| formula | space group | case | method | remark | result |
|---|---|---|---|---|---|
| ZrTiI8 | C2 | -1% biaxial strain in the (100) plane | PBE+D3(BJ) | - | energy relative to the unstrained cell 0.950 meV/atom; mean in-plane stress, positive in tension -0.386 GPa |
| Mg3SeTe2 | P3m1 | +0.5% biaxial strain in the (0001) plane | PBEsol | - | energy relative to the unstrained cell 0.306 meV/atom; mean in-plane stress, positive in tension 0.331 GPa |
| rutile ZnF2 | P42/mnm | +2.4% biaxial strain in the (001) plane | PET-OMAD-S (machine-learned potential) | - | energy relative to the unstrained cell 5.060 meV/atom; mean in-plane stress, positive in tension 2.799 GPa |
| ZrS2 | - | sheet, +0.75% uniaxial strain along a shortest lattice vector | GFN1-xTB (tight binding) | - | energy relative to the unstrained cell 0.334 meV/atom; uniaxial stress, positive in tension 0.343 N/m |
| K2Zn6O7 | P42/mnm | -1.6% biaxial strain in the (001) plane | r²SCAN | - | energy relative to the unstrained cell 2.912 meV/atom; mean in-plane stress, positive in tension -2.257 GPa |
| CaMg9Co2 | P6/mmm | +1.6% uniaxial strain along [1-100] | CHGNet 0.3.0 (machine-learned potential) | - | energy relative to the unstrained cell 0.447 meV/atom; uniaxial stress, positive in tension 0.334 GPa |
| WMo3S7Se | P3m1 | -1.5% uniaxial strain along [1-100] | GFN1-xTB (tight binding) | doubtful: it relaxed to a cell whose proportions differ from the given one's by over 8% | energy relative to the unstrained cell 1.948 meV/atom; uniaxial stress, positive in tension -2.370 GPa |
| Sb2Te3 | R-3m | +2% biaxial strain in the (0001) plane | PBE+D3(BJ) | - | energy relative to the unstrained cell 5.272 meV/atom; mean in-plane stress, positive in tension 1.325 GPa |
| HfZr3O8 | P-42m | -1% biaxial strain in the (110) plane | PBEsol | - | energy relative to the unstrained cell 2.320 meV/atom; mean in-plane stress, positive in tension -3.113 GPa |
| In3GaP4 | Amm2 | +3.38% shear strain between [100] and [010] | PBEsol | - | energy relative to the unstrained cell 2.041 meV/atom; shear stress 0.805 GPa |
| WMoS2Se2 | P-6m2 | +1% biaxial strain in the (0001) plane, other dimensions held | GFN1-xTB (tight binding) | - | energy relative to the unstrained cell 2.199 meV/atom; mean in-plane stress, positive in tension 1.895 GPa |
| epsilon-Ag3Sn | Pmmn | +1.5% biaxial strain in the (001) plane | PET-OMAD-S (machine-learned potential) | - | energy relative to the unstrained cell 2.003 meV/atom; mean in-plane stress, positive in tension 1.214 GPa |
| Ta2Nb2AsP3 | Pmm2 | +1.2% uniaxial strain along [100] | PET-OMat-S (machine-learned potential) | - | energy relative to the unstrained cell 1.599 meV/atom; uniaxial stress, positive in tension 2.586 GPa |
| 3C-SiC | F-43m | -3% biaxial strain in the (001) plane | EDIP (force field) | - | energy relative to the unstrained cell 27.51 meV/atom; mean in-plane stress, positive in tension -14.79 GPa |
| Zr3Sc | Pm-3m | +1.12% shear strain between [110] and [001] | vdW-DF-cx | doubtful: it includes the strain energy of another functional's geometry | energy relative to the unstrained cell 0.395 meV/atom |
| GaInAsSb | R3m | +4.5% uniaxial strain along [0001] | SevenNet-0 (machine-learned potential) | - | energy relative to the unstrained cell 10.16 meV/atom; uniaxial stress, positive in tension 2.444 GPa |
| MgSnAs2 | R3m | +0.75% uniaxial strain along [11-20] | PET-MAD-S 1.6 (machine-learned potential) | - | energy relative to the unstrained cell 0.290 meV/atom; uniaxial stress, positive in tension 0.437 GPa |
| CuZnS2 | P3m1 | +1% biaxial strain in the (0001) plane | PET-MAD-S 1.6 (machine-learned potential) | - | energy relative to the unstrained cell 1.501 meV/atom; mean in-plane stress, positive in tension 1.279 GPa |
| HfZr5N6 | C2/m | +0.5% uniaxial strain along [001] | PET-MAD-S 1.6 (machine-learned potential) | - | energy relative to the unstrained cell 0.280 meV/atom; uniaxial stress, positive in tension 1.445 GPa |
| MoSSe | - | sheet, +3.6% uniaxial strain along a shortest lattice vector | Stillinger-Weber (force field) | - | energy relative to the unstrained cell 11.02 meV/atom; uniaxial stress, positive in tension 3.194 N/m |
| Zn3SSeTe | P3m1 | +1.5% biaxial strain in the (11-20) plane | PBE | - | energy relative to the unstrained cell 3.038 meV/atom; mean in-plane stress, positive in tension 1.533 GPa |
| VReS4 | - | atomically thin sheet, +4.5% uniaxial strain along a shortest lattice vector | r²SCAN | - | energy relative to the unstrained cell 20.90 meV/atom; uniaxial stress, positive in tension 5.026 N/m |
| Ga6NP5 | C222 | -1.2% biaxial strain in the (001) plane | PET-OMat-S (machine-learned potential) | - | energy relative to the unstrained cell 2.558 meV/atom; mean in-plane stress, positive in tension -1.794 GPa |
| Hf2Zr2WC5 | R-3m | +1% biaxial strain in the (0001) plane, other dimensions held | PET-OMAD-S (machine-learned potential) | - | energy relative to the unstrained cell 4.324 meV/atom; mean in-plane stress, positive in tension 5.699 GPa |
| PbZn3Se2Te2 | Cm | +1.2% biaxial strain in the (010) plane | PBE+D3 | - | energy relative to the unstrained cell 1.570 meV/atom; mean in-plane stress, positive in tension 0.662 GPa |
| AgInBr2 | P-3m1 | +4.5% biaxial strain in the (0001) plane | PBE | - | energy relative to the unstrained cell 9.464 meV/atom; mean in-plane stress, positive in tension 1.140 GPa |
| Nb2Se3S | - | atomically thin sheet, +1.5% biaxial strain in its plane | PET-MAD-S 1.6 (machine-learned potential) | - | energy relative to the unstrained cell 5.241 meV/atom; mean in-plane stress, positive in tension 1.587 N/m |
| zinc-blende ZnS | F-43m | -0.8% uniaxial strain along [001] | PET-OMAD-S (machine-learned potential) | - | energy relative to the unstrained cell 0.186 meV/atom; uniaxial stress, positive in tension -0.410 GPa |
| Hg2SSe | Cm | -1.2% biaxial strain in the (001) plane | LDA | - | energy relative to the unstrained cell 1.536 meV/atom; mean in-plane stress, positive in tension -0.779 GPa |
| GeSi7C8 | P3m1 | +1.5% uniaxial strain along [0001], other dimensions held | PET-OMAD-S (machine-learned potential) | - | energy relative to the unstrained cell 3.718 meV/atom; uniaxial stress, positive in tension 7.420 GPa |
| Ag3As | Pmm2 | +1% biaxial strain in the (001) plane | PET-MAD-S 1.6 (machine-learned potential) | - | energy relative to the unstrained cell 1.249 meV/atom; mean in-plane stress, positive in tension 1.099 GPa |
| WMoS4 | P-6m2 | +3.6% uniaxial strain along [0001], other dimensions held | optB88-vdW | - | energy relative to the unstrained cell 3.129 meV/atom; uniaxial stress, positive in tension 1.334 GPa |